diffusion of the pair of substitutional S and a vacancy on Ni sites in bulk MnP-type NiSi
functional: PBEsol
remark: not checked against measurements
migration energy barrier: 1.97 eV

iridium monosilicide (IrSi) [Pnma], migration of the cobalt interstitial, c > a > b
functional: optB86b-vdW on r²SCAN geometries
remark: not checked against measurements
diffusion barrier along [010]: 2.37 eV
migration energy in the (100) plane: 2.81 eV
migration barrier in all three dimensions: 2.81 eV
formation energy of the highest transition state for Co migration, referenced to bulk Co: 3.09 eV

tantalum metal (Ta) [Im-3m], tantalum-vacancy-assisted migration of tantalum-site zirconium, path: the lowest for long-range travel
functional: r²SCAN
Em: 0.88 eV

niobium metal (Nb) [Im-3m], vacancy-assisted antimony migration, on the Nb sublattice, in a pair with one Nb vacancy
functional: optB86b-vdW on r²SCAN geometries
remark: not checked against measurements
migration barrier in all three dimensions: 0.82 eV
highest saddle-point energy for solute jumps, relative to the most stable solute–vacancy pair: 0.63 eV
Eb(solute–vacancy), with Eb > 0 for attraction: 0.45 eV

MoSi2 [I4/mmm], Rh migration by the vacancy mechanism, starting from Rh on Si's site and a vacancy of Si, whose lowest pair has Rh moved to Mo's site
functional: RPBE on r²SCAN geometries
remark: not checked against measurements; an upper bound; activation energies built on it missed their lab check
migration energy in the (001) plane: 1.16 eV
upper bound on the 3D migration barrier: 3.05 eV

diffusion of the pair of substitutional S and a vacancy on Si sites along the coincidence interface of tetragonal MoSi2(110) with TiN(001), surface cell ratio 6:12, misorientation 1.7°, ε1 = 2.7% and ε2 = -3.8% in TiN
functional: PBEsol
remark: the same calculation in r2SCAN missed its lab check; an idealized interface
migration energy barrier in the [-111] direction: 1.33 eV
Em in the plane, perpendicular to [-111]: 1.33 eV
excess migration barrier over bulk for the easiest direction: 0.21 eV
migration barrier in the easiest direction minus the bulk's, plus the segregation energy: -1.69 eV

titanium monocarbide (TiC) [Fm-3m], migration of the beryllium interstitial
functional: RPBE on r²SCAN geometries
remark: not checked against measurements
migration barrier in all three dimensions: 1.94 eV
formation energy of the highest transition state for Be migration, referenced to bulk Be: 4.20 eV

hafnium (Hf) [P63/mmc], vacancy-assisted indium migration, on the Hf sublattice, in a pair with one Hf vacancy
functional: PBEsol on r²SCAN geometries
remark: not checked against measurements
migration energy in the (001) plane: 0.96 eV
upper bound on the 3D migration barrier: 1.00 eV
highest saddle-point energy for solute jumps, relative to the most stable solute–vacancy pair: 0.96 eV
Eb(solute–vacancy), with Eb > 0 for attraction: 0.08 eV

diffusion of the pair of substitutional P and a vacancy on Si sites in bulk fluorite CoSi2
functional: PBEsol
remark: not checked against measurements
migration energy barrier: 1.88 eV

Ru2Al3 [I4/mmm], Re migration by the vacancy mechanism, on Ru's site, paired with a vacancy of Ru
functional: PBEsol on r²SCAN geometries
remark: not checked against measurements; activation energies built on it missed their lab check
migration energy in the (001) plane: 3.03 eV
upper bound on the 3D migration barrier: 6.57 eV
highest saddle-point energy for solute jumps, relative to the most stable solute–vacancy pair: 3.10 eV

ruthenium monosilicide (RuSi) [Pm-3m], migration of the platinum interstitial
functional: RPBE on r²SCAN geometries
remark: not checked against measurements
migration barrier in all three dimensions: 0.50 eV
formation energy of the highest transition state for Pt migration, referenced to bulk Pt: 7.57 eV
E_int − E_min, with E_int for the true interstitial and E_min for the lowest-energy form, on a host site: 0.29 eV
diffusion barrier between interstitial sites, excluding paths that rest on a host atom's site: 0.21 eV

diffusion of the interstitial F along the Σ9 (221)[1-10] symmetric tilt grain boundary in CsCl-type NiAl
functional: r²SCAN
remark: not checked against measurements
migration energy barrier in the [1-10] direction: 0.67 eV
migration energy barrier in the [11-4] direction: 2.30 eV
excess migration barrier over bulk for the easiest direction: 0.33 eV
migration barrier in the easiest direction minus the bulk's, plus the segregation energy: -1.93 eV

diniobium nitride (Nb2N) [P-31m], vacancy-assisted lanthanum migration, on the Nb sublattice, in a pair with one Nb vacancy
functional: r²SCAN
remark: not checked against measurements; activation energies built on it missed their lab check
migration energy in the (001) plane: 3.93 eV
upper bound on the 3D migration barrier: 4.24 eV
highest saddle-point energy for solute jumps, relative to the most stable solute–vacancy pair: 3.93 eV

TiSi [Pnma], Re migration by the vacancy mechanism, on Ti's site, paired with a vacancy of Ti, axes b < c < a
functional: r²SCAN
remark: not checked against measurements; activation energies built on it missed their lab check
diffusion barrier along [010]: 3.56 eV
upper bound on the 3D migration barrier: 3.75 eV
highest saddle-point energy for solute jumps, relative to the most stable solute–vacancy pair: 3.56 eV

rhodium aluminide (RhAl) [Pm-3m], vacancy-assisted copper migration, on the Al sublattice, in a pair with one Al vacancy
functional: optB86b-vdW on r²SCAN geometries
remark: not checked against measurements; activation energies built on it missed their lab check
migration barrier in all three dimensions: 2.23 eV
highest saddle-point energy for solute jumps, relative to the most stable solute–vacancy pair: 2.23 eV

zirconium mononitride (ZrN) [Fm-3m], vacancy-assisted bismuth migration, on the N sublattice, in a pair with one N vacancy
functional: RPBE on r²SCAN geometries
remark: not checked against measurements; activation energies built on it missed their lab check
migration barrier in all three dimensions: 2.72 eV
highest saddle-point energy for solute jumps, relative to the most stable solute–vacancy pair: 2.38 eV